First-principles data

According to r²SCAN, a Ga atom (bonded to 4 O; 2.46 Å from the defect) at interstitial H (charge -1; as H on metal; nearest metals Zn at 1.6 Å, Zn at 2.0 Å, Zn at 2.4 Å, Ga at 2.5 Å and Ga at 2.9 Å) in amorphous GaZnO_x (Ga/Zn = 1/2) (remark: not checked against measurements; a learned potential made the glass; usually not the lowest form at this charge; includes a lasting rearrangement of the glass; without the cell's charged background, about 0.2 eV higher per unit of positive charge; with the core hole its sign may differ) has a Ga 1s BE shift (initial state only) vs. mean Ga BE of the defect-free film of -0.10 eV and a defect-induced initial-state shift in the Ga 1s binding energy of the same atom of -0.22 eV.
According to r²SCAN, an ordered alloy formed by replacing 1 out of every 8 Ti atoms with Co in TiN (space group No. 225) (neutral Ti7CoN8 cell of symmetry Fm-3m, in tension along [100], other stresses relaxed) has an elastic strain energy per atom under a tensile strain of 1% of 1.4 meV/atom, an elastic strain energy per atom under a tensile strain of 2.5% of 8.4 meV/atom, an elastic strain energy per atom under a tensile strain of 5% of 30.4 meV/atom, an elastic strain energy per atom under a tensile strain of 7.5% of 62.4 meV/atom, an elastic strain energy per atom under a tensile strain of 10% of 101.4 meV/atom and an elastic strain energy per atom under a tensile strain of 12.5% of 144.6 meV/atom.
At the r2SCAN+rVV10 level, the band of the O-H stretch of hydrogen-bonded OH bonded to Ga and In (one mode per cell) at the reacting site before the step O-SiH2(NHtBu)* + H2O → O-SiH2(OH)* + tBuNH2 (earlier: SiH2(NHtBu)2 binds at O-H and loses NHtBu as tBuNH2) on a-InGaZnO4 surface at a coverage of 6.9 OH/nm² (1.2 nm² supercell) (remark: one small patch, and a learned potential made the glass) shows a d_avg of the bonds involved in the stretching mode of 0.991 Å, an axial component of the bond's Cartesian interatomic force constant of 36.2 eV/Å² and a H···N H-bond distance of 1.88 Å.
According to r2SCAN+rVV10//rev-vdW-DF2, TiBr4 adsorbed on Al-terminated Al3Ti(110) precovered with 17.1 Al per nm² (1.4 nm² cell) (remark: the same calculation in rev-vdW-DF2 missed its lab check on clean surfaces) has a binding energy to the surface (negative if bound) of -0.67 eV.
According to LC-ωPBE-D3(BJ)/SMD//B3LYP-D4, Ta–N bond breaking by HF2⁻(aq) in the TaO(OH)2-NHTaO(OH)2 cluster model of an oxidized Ta nitride surface (3 extra explicit H2O, [etchant] = 1 M, incoming ligand coordinates to the metal first) (remark: this method missed its lab check; includes the metal's uptake of water; the metal may hold too few waters; forms with a further bridge, which can be much lower, were left out) has a Gibbs free energy of the first transition state (Ta-F bond formation) relative to the separated reactants at 25 °C of -103.3 kJ mol⁻¹, a ΔG(INT1) at 25 °C relative to separated reactants (scissile bond intact, incoming non-water ligand coordinated to the metal) of -163.5 kJ mol⁻¹, a relative Gibbs energy of TS2 (Ta-F formation and H transfer, 25 °C, separated reactants = 0) of -124.2 kJ mol⁻¹, a ΔG of the second intermediate vs. separated reactants (bond intact, new ligand other than H2O on the metal, 25 °C) of -187.5 kJ mol⁻¹ and a free energy at 25 °C of the third activated complex (cleavage of the Ta-N bond) with the separated reactants taken as zero of -135.5 kJ mol⁻¹.
According to HISS, carbon on the oxygen site with added hydrogen near the interface of a-HfO2 on a-InGaZnO4 (1.0 angstroms inside the InGaZnO4 (amorphous) from interface 2) (remark: one site in one model; includes a wider rearrangement of the stack; the passivant doesn't stay bonded at the defect; an unsure charge correction; not checked against measurements) has a dissociation energy for release of a free H atom, defect charge q = +6 in both initial and final states of 0.80 eV, a dissociation energy for release of a free H atom, defect charge q = +5 in both initial and final states of 3.57 eV, a binding energy E_b referenced to an isolated H atom, positive for a bound state, for the Fermi level at the valence band maximum of amorphous InGaZnO4 of 5.34 eV and an energy required to remove the H atom to a free atom, with the Fermi level at midgap of amorphous InGaZnO4 of 3.56 eV.
According to PBEsol on r2SCAN+rVV10 geometries, perovskite-type CaTiO3 co-doped on the Ti sublattice with 1 Mg and 1 W per 8 formula units (most favorable arrangement found, cell and ions relaxed, space group P1, referred to pseudo-cubic axes a ≤ b ≤ c) (remark: not checked against measurements) has a mean Ca Born charge Z* parallel to a of 2.43 e, a mean Born effective charge Z*_bb of Ca of 2.51 e, a mean Born effective charge Z*_cc of Ca of 2.45 e, a mean Ti Born charge Z* parallel to a of 6.46 e, a mean Born effective charge Z*_bb of Ti of 6.74 e and a mean Born effective charge Z*_cc of Ti of 6.33 e.
According to RPBE//rev-vdW-DF2, CH2CH2I adsorbed on Mo(110) with an Cl precoverage of 8.9 nm⁻² (1.12 nm² surface supercell) (remark: the same calculation in rev-vdW-DF2 missed its lab check on clean surfaces; the layer rearranges into a higher form than its reference, and a lower one may exist) has a formation energy taking CH4(g), HI(g) and H2(g) as reference states of 3.87 eV.